Simulation summary

1. monoclinic HfO2 (P21/c), F on O's site next to Nb on Hf's site, charge -1, spin 1/2, on the O site with 3 Hf at a mean 2.08 Å, about C1 symmetry, nucleus: Hf with 6 O at 2.04 to 2.20 Å and 1 F at 2.22 Å, 3.58 Å from the atom with the most spin: DD-PBE0 on HSE06 geometries (remark: hardly checked against measurements for such a metal; this charge is never the stable one; the isotropic part lacks core polarization) isotropic component of the ¹⁷⁷Hf hyperfine tensor 6.53 MHz, dipolar ¹⁷⁷Hf hyperfine coupling constant T (A∥ = a_iso + 2T) 0.25 MHz